Compound & Symmetry & Method & Remark & Formation energy [eV per atom] & observed \\
\hline
AgBSe2 & C2/m, #12 & PET-OMat-S (machine-learned potential) & - & -0.08 & - \\
NaNO2 & Imm2 & DFT (LDA) & - & -1.14 & formation enthalpy = -359 kJ/mol (rhombic, 298 K) \\
TaRhFe & P63/mmc, #194 & WC & doubtful: it includes the strain energy of another functional's geometry & -0.28 & - \\
BaSr7Pb16 & Pm & DFT-r2SCAN & doubtful: it includes the strain energy of another functional's geometry & -0.52 & - \\
ScBr2I & C2/m, #12 & r2SCAN+D3(BJ) & - & -2.03 & - \\
Au5Pd & P4/mmm & r2SCAN+rVV10 & - & -0.05 & - \\
Zr6C & P-31m & DFT-r2SCAN & - & -0.27 & - \\
Sc2RuIr & Fm-3m, #225 & DFT-PBEsol & - & -0.80 & - \\